DFT results

When BiIn2Ca [P4/mmm] is calculated with WC, the ΔE_f is -0.4 eV/atom.